DFT-HSE06 gives the complex formed by Mn replacing Ga and the H interstitial (Mn_Ga–Hᵢ) in hexagonal GaN (charge +1, spin 2, about Cs symmetry, nucleus: Ga with 4 N at 1.93 to 1.95 Å, 3.32 Å from the atom with the most spin, mean of 2 alike) (remark: the isotropic part lacks core polarization) a principal ⁶⁹Ga hyperfine value (smallest in size) of 16.4 MHz, a principal ⁶⁹Ga hyperfine value (middle in size) of 16.9 MHz and a principal ⁶⁹Ga hyperfine value (largest in size) of 20.4 MHz.
DFT-HSE06 predicts that Pd replacing Ga (PdGa) in β-Ga₂O₃ in C2/m (charge -1, spin 1, on the Ga site with 6 O at a mean 2.00 Å, about Cs symmetry, nucleus: Ga with 6 O at 1.95 to 2.10 Å, 3.1 Å from the atom with the most spin, mean of 2 alike) (remark: the isotropic part lacks core polarization) has a principal ⁶⁹Ga hyperfine value (smallest in size) of -8.87 MHz, a principal ⁶⁹Ga hyperfine value (middle in size) of -9.81 MHz and a principal ⁶⁹Ga hyperfine value (largest in size) of -10.0 MHz.